Simulation summary

## orthorhombic Au<sub>3</sub>Bi<sub>2</sub>Mg<sub>8</sub> in Cmmm, no. 65
r2SCAN results
optical absorption per unit volume of a small spherical particle in water between 400 and 700 nm: 15 μm²/μm³
optical absorption per unit volume of a small spherical particle in water between 700 and 1350 nm: 5.4 μm²/μm³

## rhombohedral Ag<sub>3</sub>S<sub>8</sub>TiY<sub>3</sub> in R-3m, no. 166
HSE06 results
calculated min. direct gap: 1.84 eV
calculated E<sub>g</sub>^SOC: 1.71 eV

## tetragonal Au<sub>4</sub>Zr in I4/m, no. 87
r2SCAN results
volume per atom: 18.0 Å3/atom

## monoclinic Cd<sub>2</sub>Cl<sub>3</sub>F in C2/m, no. 12
r2SCAN + spin-orbit coupling results
spin-orbit-induced spin splitting in the valence band: 0.00 meV
valence-band spin-splitting coefficient α: 0.00 eV Å
spin splitting of the conduction band: 0.00 meV
spin-splitting parameter α of the conduction band: 0.00 eV Å

## tetragonal NbPd<sub>4</sub>Zn<sub>5</sub> in P4/mmm, no. 123
r2SCAN results
V<sub>zz</sub> at the Nb nucleus: 7.01 ×10²¹ V/m²
niobium electric field gradient (EFG) asymmetry parameter: 0.00
magnitude of C<sub>Q</sub>(Nb): 54.2 MHz
highest zero-field quadrupole resonance frequency of the Nb nuclei: 9.04 MHz

## rhombohedral Bi<sub>3</sub>K<sub>3</sub>S<sub>8</sub>Zr in R-3m, no. 166
r2SCAN+rVV10 results
energy above the convex hull: 2 meV per atom
atomization energy per atom: 3.86 eV/atom
mass per unit volume: 4.37 g/cm^3
formation enthalpy with spin-orbit coupling: -1.053 eV/atom

## Sb2O5 in Cmmm
r2SCAN results
bulk modulus B: 190 GPa

## orthorhombic AgPd<sub>8</sub>Sb<sub>2</sub> in Immm, no. 71
r2SCAN results
mean imaginary part of the interband dielectric function from 800 to 2500 nm: 43

## tetragonal LaPd<sub>4</sub>Zn<sub>8</sub> in I4/mmm, no. 139
r2SCAN results
E<sub>f</sub>: -0.46 eV/atom

## monoclinic O<sub>6</sub>PaSr<sub>2</sub>Tl<sub>3</sub> in C2/m, no. 12
r2SCAN shifted to the HSE06 gap results
E<sub>onset</sub> (direct absorption, α = 1/μm): 2.95 eV
calculated absorption onset relative to the band gap: 0.08 eV
E<sub>onset</sub> (direct absorption, α = 10/μm): 3.16 eV
direct absorption coefficient at 589 nm: 0.00 per μm
ideal solar cell efficiency η (thickness L = 0.5 μm, direct absorption): 5.0 %

## LaInGe2 in P4/mmm
r2SCAN results
CIELAB lightness L*: 87
CIELAB a* (+ red, − green): 1
b* value: 6
CIELAB chroma C*: 6

## orthorhombic CsFeO<sub>4</sub> in Pnma, no. 62
r2SCAN+U results
shortest Fe–O distance: 1.60 angstrom
shortest Cs–O distance: 3.08 angstrom

## tetragonal PaRb<sub>3</sub>Se<sub>8</sub> in I-42m, no. 121
r2SCAN+rVV10 results
VB1–VB2 splitting: 0.32 eV

## tetragonal CSi<sub>3</sub> in P-4m2, no. 115
r2SCAN results
bulk modulus B: 132 GPa

## EuAu2 in Imma
HSE06 results
calculated band-gap energy: 0.00 eV

## monoclinic Ag<sub>3</sub>BaMg<sub>9</sub> in C2/m, no. 12
r2SCAN results
bandwidth of hyperbolic dispersion: 0.00 eV
mean imaginary part of the interband dielectric function from 800 to 2500 nm: 51

## Sc2Pd2Ge in C2/c
r2SCAN results
V<sub>zz</sub> at the Sc nucleus: -2.31 ×10²¹ V/m²
scandium electric field gradient (EFG) asymmetry parameter: 0.46
magnitude of C<sub>Q</sub>(Sc): 12.3 MHz
highest zero-field quadrupole resonance frequency of the Sc nuclei: 2.57 MHz
V<sub>zz</sub> at the Pd nucleus: 12.5 ×10²¹ V/m²
palladium electric field gradient (EFG) asymmetry parameter: 0.58

## rhombohedral ClLa<sub>3</sub>O<sub>3</sub> in R-3, no. 148
r2SCAN results
hole effective mass in the ab plane: 2.6 mₑ
hole effective mass along the c axis: 7.8 mₑ

## Mg5Sn2 in Ibam
r2SCAN results
C11: 70.4 GPa
C12: 33.2 GPa
C13: 40.8 GPa
C22: 67.9 GPa
C23: 32.8 GPa
C33: 67.4 GPa

## orthorhombic MgPd<sub>2</sub>Y<sub>2</sub> in Immm, no. 71
r2SCAN results
real part ε<sub>1</sub> of the complex permittivity for 633 nm light: -7.0
imaginary part of the dielectric constant at a wavelength of 633 nm: 12

## monoclinic CaLa<sub>2</sub>Te<sub>4</sub> in P2/m, no. 10
r2SCAN+rVV10 shifted to the HSE06 gap results
calculated absorption onset relative to the band gap: 0.76 eV
E<sub>onset</sub> (direct absorption, α = 10/μm): 2.39 eV
direct absorption coefficient at 589 nm: 0.85 per μm
ideal solar cell efficiency η (thickness L = 0.5 μm, direct absorption): 13.6 %

## trigonal AgF<sub>6</sub>InZn in P-31c, no. 163
r2SCAN results
bulk modulus B: 51 GPa

## tetragonal KLiSe<sub>2</sub>Zn in I-4m2, no. 119
r2SCAN results
energy above the convex hull: 0.0 meV per atom
atomization energy per atom: 3.04 eV/atom
mass per unit volume: 3.85 g/cm^3

## M-fergusonite LuNbO<sub>4</sub>
r2SCAN results
magnitude of C<sub>Q</sub>(Nb): 76.4 MHz
highest zero-field quadrupole resonance frequency of the Nb nuclei: 12.3 MHz

## tetragonal Al<sub>5</sub>CoV in P4/mmm, no. 123
r2SCAN results
C11: 236 GPa
C12: 37.0 GPa
C13: 68.5 GPa
C33: 233 GPa
C44: 91.9 GPa
C66: 69.0 GPa

## orthorhombic NiRh<sub>4</sub> in Immm, no. 71
r2SCAN results
E<sub>f</sub>: 0.03 eV/atom

## monoclinic Ce<sub>2</sub>LaLi<sub>3</sub>S<sub>6</sub> in C2/m, no. 12
r2SCAN results
mean Li Bader volume: 4.2 Å3
mean La Bader volume: 20.8 Å3
mean Ce Bader volume: 20.0 Å3
mean S Bader volume: 33.4 Å3

## Co2AsP in P21/m
r2SCAN results
average Bader charge of Co: 0.22 e
average Bader charge of As: -0.17 e
average Bader charge of P: -0.27 e

## hexagonal MoNbS<sub>4</sub> in P-6m2, no. 187
r2SCAN+rVV10 results
C11: 210 GPa
C12: 66.6 GPa
C13: 13.6 GPa
C33: 42.5 GPa
C44: 13.2 GPa

## orthorhombic Rh<sub>5</sub>Zr<sub>3</sub> in Cmcm, no. 63
r2SCAN results
unscreened Drude plasma energy: 2.78 eV
smallest principal value of unscreened ħω_p: 2.69 eV
lowest bulk plasmon energy: 10.90 eV
solar absorptance at zero transmittance: 42 %
luminous transmittance of a 10 nm thick film: 19 %
bandwidth of hyperbolic dispersion: 0.00 eV

## monoclinic Li<sub>3</sub>S<sub>6</sub>V<sub>2</sub>Zr in C2/m, no. 12
r2SCAN results
E(VB) − E(VB−1) in the spin channel of the valence-band maximum: 0.11 eV

## cubic La<sub>6</sub>S<sub>8</sub>Y in Fm-3m, no. 225
r2SCAN+rVV10 results
bulk modulus B: 76 GPa